Calculated properties

Ti(NH₂)I₂(ad) → Ti(HI)(NH)I(ad) on TiN(100) (N/Ti-terminated) / RPBE//rev-vdW-DF2 (remark: this method puts whole depositions too far uphill) / reaction energy relative to isolated adsorbed species, without coadsorbate interactions: 2.04 eV
conversion of adsorbed NH₃ and adsorbed iodine into adsorbed NH₂ and adsorbed HI on Ni(111) / RPBE//rev-vdW-DF2 (remark: not checked against measurements) / reaction energy relative to isolated adsorbed species, without coadsorbate interactions: 2.11 eV
amorphous HfO2 with 6.7 OH per nm², reaction O-H* + Hf(OtBu)4 → O-Hf(OtBu)3* + tBuOH (Hf(OtBu)4 = tetrakis(tert-butoxo)hafnium) at a full inhibitor layer of butanethiol (bound by BuSH + OH* → C4H9S* + H2O; 3.3 per nm²), less one molecule per cell,, 1.19 nm² cell / rev-vdW-DF2//r²SCAN+rVV10 (remark: not checked against measurements; one patch of a glass that a learned potential made) / reaction energy before product desorption, relative to the separated reactants: -0.63 eV
MgSiO₃ in the amorphous state, reaction Si-O + NH3 → Si-NH2 + H-O of one molecule with one Si-O bond, for one 1.65 Å Si–O bond chosen for a low-energy transition state, attacked Si bonded to 4 O, leaving O bonded to 1 Si and 2 Mg at 93° and 113° to that bond / PBE0-D3(BJ) on r²SCAN+rVV10 geometries (remark: the same calculation in r2SCAN+rVV10 missed its lab check on reaction energies; a learned potential made the glass; other bonds change too; the search is unsure in glasses with a metal) / net reaction energy E_rxn (reference: molecule in vacuum and empty glass matrix, negative values favorable): 0.31 eV
reaction Co(CH3C(CH2)CH3)(tmeda)Cl* → Co(tmeda)Cl* + CH3C(CH2)CH3* on Al/Co-terminated CoAl(110), tmeda: tetramethylethylenediamine / r²SCAN+rVV10//rev-vdW-DF2 (remark: this method puts whole depositions too far uphill; a bond is so stretched that an adsorbate may be little more than its pieces; the energy of spin polarization is rev-vdW-DF2's; the slab's lower magnetic state isn't used) / reaction energy relative to isolated adsorbed species, without coadsorbate interactions: -1.26 eV
α-cristobalite SiO2(101) with 4.9 single silanols per nm², reaction O-Hf(NEt2)3* → O-HfH(NEt2)2* + EtN=CHMe (β-hydride elimination; following O-H* + Hf(NEt2)4 → O-Hf(NEt2)3* + HNEt2; the grafted Hf is bonded to one O and one OH of the surface), 1.63 nm² cell / RPBE//r²SCAN+rVV10 (remark: not checked against measurements) / reaction energy to separated products at the most favourable site found: 0.67 eV
the reaction W(CO)4* → W(CO)3* + CO* on W(110) / rev-vdW-DF2 (remark: this method puts whole depositions too far uphill) / reaction energy relative to isolated adsorbed species, without coadsorbate interactions: 0.02 eV
the reaction AlHCl* → AlH* + Cl* on Ir(111) / rev-vdW-DF2 (remark: this method puts whole depositions too far uphill; a bond is so stretched that an adsorbate may be little more than its pieces) / reaction energy relative to isolated adsorbed species, without coadsorbate interactions: 1.09 eV
reaction TaCp(CO)3* → Ta(CO)3* + (Cp)* on Si-terminated TaSi2(10-12) / optB88-vdW//rev-vdW-DF2 (remark: this method puts whole depositions too far uphill; the surface itself rearranges) / reaction energy relative to isolated adsorbed species, without coadsorbate interactions: 0.62 eV
reaction Ti(N(CH3)2)2(Cp)* → Ti(N(CH3)2)(Cp)* + N(CH3)2* on Si-terminated C54-TiSi2(111) / optB88-vdW//rev-vdW-DF2 (remark: this method puts whole depositions too far uphill) / reaction energy relative to isolated adsorbed species, without coadsorbate interactions: -0.55 eV
splitting of surface-bound Mo(NH₃)(PF₃) into surface-bound Mo(NH₂)(PF₃) and one hydrogen adatom on the (001) face of beta-Mo₂N terminated by molybdenum and nitrogen / r²SCAN+rVV10//rev-vdW-DF2 (remark: this method puts whole depositions too far uphill) / reaction energy relative to isolated adsorbed species, without coadsorbate interactions: -1.15 eV
elementary step cyclo[C(CHCH₃)CHCHCHCHCH]* → cyclo[C(CHCH₂)CHCHCHCHCH]* + H* on the Mo(321) surface / optB88-vdW//rev-vdW-DF2 (remark: not checked against measurements) / reaction energy relative to isolated adsorbed species, without coadsorbate interactions: -0.43 eV